At the hybrid DFT (HSE06) level, a Mo dopant on a Dy site (MoDy) in cubic dysprosium oxide (Wyckoff 8a site, 6-fold coordinated by O, mean neighbour distance 2.28 Å) shows a closest molybdenum–oxygen distance, charge state 0 of 2.17 Å and a Mo off-site displacement, q = 0 of 0.00 Å.
At the hybrid DFT (HSE06) level, a Mo dopant on a Hf site (MoHf) in hafnium silicate in I41/amd, #141 shows a closest molybdenum–oxygen distance, charge state -1 of 2.10 Å, a Mo off-site displacement, q = -1 of 0.33 Å, a closest molybdenum–oxygen distance, charge state -4 of 2.15 Å and a Mo off-site displacement, q = -4 of 0.61 Å.